First-principles data

bare C54-TiSi2(001), N atom (in C9H24N3Ti; bonded to 2 C and Ti; one of 2 alike) of reacted Ti(NEtMe)4 (split into C9H24N3Ti (on Si and Ti) and C3H8N (on Ti)), coverage 0.64 per nm²
functional: r2SCAN ΔSCF on r2SCAN+rVV10 geometries
remark: not checked against measurements; the thin slab distorts; the surface is metastable, as it has a lower form; other products may be lower
core-level N 1s binding-energy shift (relative to N bonded to 2 C and Ti in gaseous Ti(NEtMe)4, after adding the adsorbate-free surface's work function): -1.04 eV
initial-state part of the N 1s shift (relative to N bonded to 2 C and Ti in gaseous Ti(NEtMe)4, after adding the adsorbate-free surface's work function): 0.75 eV
final-state (screening) part of the N 1s shift (relative to N bonded to 2 C and Ti in gaseous Ti(NEtMe)4, after adding the adsorbate-free surface's work function): -1.79 eV

hydroxylated α-Al2O3(0001), with 15.3 bridging OH per nm², N atom (bonded to 2 C and Ta; accepting an H bond from O; one of 3 alike) of intact adsorbed Ta(NtBu)(NMe2)3, coverage 0.73 per nm²
functional: r2SCAN ΔSCF on r2SCAN+rVV10 geometries
remark: not checked against measurements
core-level N 1s binding-energy shift (relative to N bonded to 2 C and Ta in gaseous Ta(NtBu)(NMe2)3): -0.87 eV
initial-state part of the N 1s shift (relative to N bonded to 2 C and Ta in gaseous Ta(NtBu)(NMe2)3): -0.04 eV
final-state (screening) part of the N 1s shift (relative to N bonded to 2 C and Ta in gaseous Ta(NtBu)(NMe2)3): -0.83 eV

CH₃-terminated Si(111) (one CH₃ per surface Si atom), N atom (in N2O; bonded to N and O) of reacted N2O (turned into CH3N2O (with CH3 from the slab, on Si)), at a coverage of 0.87/nm²
functional: r2SCAN ΔSCF on r2SCAN+rVV10 geometries
remark: not checked against measurements; other products may be lower; less sure, as electrons probably drifted into a level that the hole pulls down
core-level N 1s binding-energy shift (relative to N bonded to N and O in gaseous N2O): -7.90 eV
final-state (screening) part of the N 1s shift (relative to N bonded to N and O in gaseous N2O): -4.53 eV

bare (100) face of TiN, N atom (in C6H14N; bonded to 2 C, and to Ti of the surface) of the adsorbed product of the step SiH3(NiPr2) → SiH3* + NiPr2*, at a coverage of 0.86/nm²
functional: PBEsol ΔSCF on r2SCAN+rVV10 geometries
remark: not checked against measurements; the product may have lower forms
vacuum-referenced N 1s BE shift (adsorbate-free substrate's work function added) from the gas-phase SiH₃(NiPr₂) value for N with bonds to 2 C and Si: -3.17 eV

bare (0001) β-Si₃N₄, N atom (in C6H18N3Si; bonded to 2 C and Si, and to Si of the surface; N-C 1.49 to 1.50 Å, N-Si 2.02 Å, N-surface Si 1.81 Å) of reacted SiH(NMe2)3 (split into C6H18N3Si (on N and Si) and H (on N)), at a coverage of 0.67/nm²
functional: r2SCAN ΔSCF on r2SCAN+rVV10 geometries
remark: not checked against measurements; the surface is metastable, as it has a lower form; other products may be lower
N 1s core-level shift relative to N bonded to 2 C and Si in gas-phase SiH(NMe2)3: 1.84 eV
initial-state component of the N 1s chemical shift with respect to N with one Si and 2 C neighbours in tris(dimethylamino)silane vapour: 3.26 eV
final-state (screening) part of the N 1s shift relative to N bonded to 2 C and Si in gaseous SiH(NMe2)3: -1.42 eV

clean rutile-TiO₂(110) slab, N atom (in H3N2; bonded to H and N, and to Ti of the surface; accepting an H bond from O) of the adsorbed product of the step N2H4 → NHNH2* + H* (N2H4 dissociates at a bond to H), at a coverage of 0.87/nm²
functional: PBEsol ΔSCF on r2SCAN+rVV10 geometries
remark: not checked against measurements; the product may have lower forms
N 1s binding energy shift relative to N bonded to 2 H and N in gas-phase N₂H₄: -1.64 eV

slab of GaN with Si₃N₄-covered polar faces, N atom (bonded to 3 Si at 1.75 to 1.86 Å; 3.3 Å from the defect's centre; 2.8 Å into the amorphous Si3N4 from the interface at the N face (000-1) of GaN) at interstitial H (charge +1; 0.2 Å into the amorphous Si3N4 from the interface at the N face (000-1) of GaN) in a stack
functional: PBEsol ΔSCF on HSE06 geometries
remark: atoms' shifts narrowly missed their lab check; one small model of the interface
E_B(N 1s, with defect) − E_B(N 1s, same atom without defect): 0.29 eV
initial-state N 1s binding energy shift relative to the same atom in the defect-free structure: 0.31 eV
N 1s ΔBE, final-state part (with defect minus without, same atom): -0.02 eV

fluorinated monoclinic HfO₂(-111) surface (18.3 F/nm²), N atom (bonded to 2 C and Si) of intact adsorbed SiH(NMe2)3, at a coverage of 0.76/nm²
functional: HSE06 ΔSCF on r2SCAN+rVV10 geometries
remark: not checked against measurements; the surface is metastable, as it has a lower form; a bond of the surface opens
N 1s core-level shift relative to N bonded to 2 C and Si in gas-phase SiH(NMe2)3: 2.99 eV

bare RuAl(110), N atom (in C11H22HfN3; bonded to 2 C and Hf; one of 2 alike) of reacted HfCp(NMe2)3 (split into C11H22HfN3 (on Al and Ru) and H (on Ru)), coverage 1.00 per nm²
functional: PBEsol ΔSCF on r2SCAN+rVV10 geometries
remark: not checked against measurements; other products may be lower; the hole is probably overscreened in this small cell
core-level N 1s binding-energy shift (relative to N bonded to 2 C and Hf in gaseous HfCp(NMe2)3, a mean over 3 such atoms, after adding the adsorbate-free surface's work function): -0.28 eV

Pt(111) (clean surface), N atom (in FN; bonded to F, and to Pt of the surface) of reacted NF3 (split into FN (on Pt) and 2 × F (on Pt)), at a coverage of 0.94/nm²
functional: r2SCAN ΔSCF on r2SCAN+rVV10 geometries
remark: not checked against measurements; other products may be lower
XPS chemical shift of N 1s vs. N bonded to 3 F in NF₃(g) (adsorbate-free surface work function added): -10.24 eV
nitrogen 1s chemical shift (initial-state part, relative to nitrogen bonded to 3 F in NF₃ vapour, after adding the work function of the surface without adsorbates): -3.40 eV
final-state (FS) term of the N 1s CLS (ref. N bound to 3 F in NF₃ gas, adsorbate-free surface WF added): -6.84 eV

SiO2 on Si3N4, N atom (bonded to 1 B at 1.49 Å and 2 Si at 1.77 Å; bonded to the added B; 5.2 Å into the amorphous Si3N4 from the interface) at a Si dangling bond (backed by three N) with B in place of the Si (charge -2; 6.6 Å into the amorphous Si3N4 from the interface) in a stack
functional: PBEsol ΔSCF on HSE06 geometries
remark: atoms' shifts narrowly missed their lab check; one small model of the interface; its carriers may lie in a trap of the stack's own
E_B(N 1s, with defect) − E_B(N 1s, same atom without defect): -1.04 eV
initial-state N 1s binding energy shift relative to the same atom in the defect-free structure: -1.08 eV
N 1s ΔBE, final-state part (with defect minus without, same atom): 0.04 eV

dimerized Ge(100) (2×1) fully covered by OH/H pairs, one per dimer, with the OH groups in line along one side of the row, N atom (in C4H12NSi; bonded to 2 C and Si; accepting an H bond from O) of the adsorbed product of the step O-H* + SiH2(NEt2)2 → O-SiH2(NEt2)* + HNEt2, at a coverage of 0.78/nm²
functional: r2SCAN ΔSCF on r2SCAN+rVV10 geometries
remark: not checked against measurements; the product may have lower forms
core-level N 1s binding-energy shift relative to N bonded to 2 C and Si in gaseous SiH2(NEt2)2: -0.27 eV
initial-state part of the N 1s shift (relative to N bonded to 2 C and Si in gaseous SiH2(NEt2)2): 0.96 eV
final-state (screening) part of the N 1s shift (relative to N bonded to 2 C and Si in gaseous SiH2(NEt2)2): -1.23 eV

bare wurtzite ZnO(10-10) surface, N atom (in C6H18N3Sn; bonded to 2 C and Sn) of the adsorbed product of the step Sn(NMe2)4 → Sn(NMe2)3* + NMe2*, at a coverage of 0.75/nm²
functional: HSE06 ΔSCF on r2SCAN+rVV10 geometries
remark: not checked against measurements; the product may have lower forms
N 1s CLS w.r.t. N coordinated to 2 C and 1 Sn in a free Sn(NMe2)4 molecule: 0.05 eV

fully strained Al₀.₂₅Ga₀.₇₅N epilayer on GaN(0001), N atom (bonded to 3 Ga at 1.91 to 1.95 Å and 1 Al at 1.92 Å; 2.3 Å from the defect's centre; 6.1 Å into the Al0.25Ga0.75N from the interface at the Ga face (0001) of GaN) at interstitial H (charge -1; 4.8 Å into the Al0.25Ga0.75N from the interface at the Ga face (0001) of GaN) in a stack
functional: r2SCAN ΔSCF on HSE06 geometries
remark: atoms' shifts narrowly missed their lab check; one small model of the interface; the alloy is an ordered stand-in
E_B(N 1s, with defect) − E_B(N 1s, same atom without defect): -0.54 eV

Si₄O₅N₂/Si(001), N atom (bonded to 1 H at 1.03 Å and 3 Si at 1.79 to 1.90 Å; bonded to the added H; 0.5 Å into the amorphous Si4O5N2 from the interface) at a regular Si-Si bond with added 2 H (charge +2; 0.6 Å into the Si from the interface) in a stack
functional: r2SCAN ΔSCF on HSE06 geometries
remark: atoms' shifts narrowly missed their lab check; one small model of the interface
N 1s binding energy shift relative to the average inside the defect-free amorphous Si₄O₅N₂: 2.02 eV

(101) face of alpha-cristobalite SiO₂ with 2.4 O-bound trimethylsilyl groups and 2.4 OH groups per square nanometre, N atom (in a molecule with no bond to the surface; bonded to N and C) of intact adsorbed benzotriazole, at a coverage of 0.61/nm²
functional: PBEsol ΔSCF on r2SCAN+rVV10 geometries
remark: not checked against measurements; one of several forms of this termination
core-level N 1s binding-energy shift (relative to N bonded to N and C in gaseous benzotriazole): -0.68 eV